DFT results

formula & space group & case & functional & remark & result \\
\hline
reaction Mo((CH3)3CN)2(CH3NCH2)(N(CH3)2)* → Mo((CH3)3CN)2(N(CH3)2)* + CH3NCH2* on Mo(321) & - & - & rev-vdW-DF2 & this method missed its lab check & activation barrier from the adsorbed reactant 0.55 eV \\
C at the Σ9 (221)[1-10] symmetric tilt boundary in face-centred cubic Cu & - & at interstitial sites, 1.3 atoms nm⁻² of solute & LAK + Landauer transport & the same calculation in r2SCAN missed its lab check on pure metals' clean boundaries; may not be converged & specific resistance added to the clean boundary's 0.081 fΩ m²; specific resistance 0.335 fΩ m²; mean electron reflection probability 27.6 %; Landauer conductance per area 0.8241 ×10¹⁵ S/m² \\
amorphous InGaZnO4 with an areal OH density of 6.9 groups/nm² & - & reaction O-TaCl4* + H2O → O-TaCl3(OH)* + HCl (co-reactant's ligand exchange; following O-H* + TaCl5 → O-TaCl4* + HCl; the grafted Ta is bonded to one O and one OH of the surface), surface supercell of 1.16 nm² & RPBE//r2SCAN+rVV10 & r2SCAN+rVV10 missed its lab check on barriers; a higher saddle may lie on the way; one patch of a glass that a learned potential made; other bonds change too & activation barrier (from the adsorbed state) 0.45 eV; overall barrier (largest rise from any state to a later one, desorption included) 0.54 eV \\
dissociative electron ionisation of an isolated CHFClI molecule into CHFCl⁺, atomic iodine and 2 outgoing electrons & - & - & B2GP-PLYP-D3(BJ)//ωB97X-D3(BJ) & this method's mean absolute error is over its lab check's limit & thermochemical threshold energy at 0 K 10.41 eV \\
bare Ru(0001) & - & reaction Pt(MeCp)Me3 → Pt(MeCp)Me2* + Me* (dissociative adsorption), 1.01 nm² cell & r2SCAN+rVV10 & this method missed its lab check on barriers; a barrierless path may exist; a lower path may exist; the path was followed in a higher electronic state & activation barrier (from the adsorbed state) 0.36 eV; transition-state energy (relative to the separated reactants) -0.87 eV; reverse barrier 0.33 eV; overall barrier (largest rise from any state to a later one) 0.36 eV \\
wurtzite AlN with a B cation site fraction of 25% and every dopant column along c fully occupied & - & mechanically free, Al36B12N48 cell, homogeneous polarity inversion along the layered hexagonal pathway & r2SCAN+rVV10 & - & volume per cation site (at the transition state) 18.12 Å³; c/a ratio (at the transition state) 1.459; calculated band gap (at the transition state) 2.20 eV \\
MgCp2 adsorbed on bare AlN(10-10) & - & molecularly adsorbed at 1.08 per nm² & HSE06-D3//r2SCAN+rVV10 & not checked against measurements; partly dissociated, with a bond stretched by over 18% & adsorption energy (negative if bound) -3.93 eV \\
monoclinic zirconia & - & lithium substitutional on zirconium, total magnetic moment 1 μB for q = 0 and 0 μB for q = -1 & r2SCAN & this method missed its lab check & transition level above valence band (0/-1) 0.83 eV; transition level below conduction band (0/-1) 3.32 eV \\
gas-phase dissociative ionization e⁻ + IrCp(CO)(NH3) → IrCp(CO)⁺ + NH3 + 2 e⁻ & - & - & r2SCAN-D4//ωB97X-D3(BJ) & not checked against measurements & thermochemical threshold energy at 0 K 8.51 eV \\
formation of the [Sn(OH)5(H2O)]⁻ anion by H⁺ release from aqueous [Sn(OH)4(H2O)2] & - & - & ωB97M-V/SMD//B3LYP-D4 with 12 explicit outer waters plus a DLPNO-CCSD(T) correction found without them & the same calculation in ωB97M-V/SMD missed its lab check; the method's mean absolute error on like measurements is 1.9 log units & pKa at 25 °C 6.4 \\
the gas-phase reaction TaO(NMe2)3 → TaO(NMe2)2 + NMe2 & - & - & ωB97M(2)//PBE0-D3(BJ) & not checked against measurements & bond dissociation enthalpy at 298 K 387.3 kJ/mol \\
initially bare Si0.5Ge0.5(100), with buckled dimers (p(2×2)), after adsorbing 4.9 HCl per nm² & - & removal of one surface atom as SiCl4(g), 1.23 nm² cell & HSE06//r2SCAN+rVV10 & not checked against measurements; a rebuilt layer, which a real surface needn't reach; an upper bound; one random arrangement of the alloy & removal energy (at the easiest site found, with any ligands taken from the surface) 2.17 eV \\
monoclinic hafnium oxide & P21/c & hydrogen interstitial defect paired with a nitrogen interstitial defect, charge 0, atom: N with 1 H at 1.02 Å, 1 O at 1.49 Å and 4 Hf at 2.20 to 2.94 Å, part of the defect & HSE06 ΔSCF on r2SCAN geometries & such values missed their lab check & core-level N 1s binding-energy shift (relative to N on O's site at charge -1) 3.69 eV \\
low-cristobalite SiO2(101) with 4.9 single silanol groups per square nanometre & - & reaction O-WCl4* + GeH4 → O-WHCl3* + GeH3Cl (ligand swap with a co-reactant; following O-H* + WCl5 → O-WCl4* + HCl; the grafted W is bonded to one O and one OH of the surface), surface supercell of 1.63 nm² & r2SCAN+rVV10 & - & length of the new W-H bond in the product 1.68 Å \\
wurtzite AlN with Gd on 16.7% of the cation sites & - & stress-free, one quasi-random Al40Gd8N48 cell, uniform polarization reversal through the layered hexagonal structure & r2SCAN & - & spontaneous polarization (half the charge switched along c) 121.0 μC/cm² \\
hydroxyl-terminated α-Al2O3(0001) (15.3 μ-OH/nm²) & - & band of the O-H stretch of hydrogen-bonded OH bonded to two Al and Hf (the lower in wavenumber of 2 such; one mode per cell) at the reacting site after the step O-HfCl3* + H2O → O-HfCl2(OH)* + HCl (earlier: HfCl4 binds at O-H and loses Cl as HCl), simulation cell of 1.4 nm² & PBEsol & not checked against measurements; the product may have lower forms; rough, from few k-points & infrared intensity (per cell, summed over both in-plane directions) 1200 km/mol \\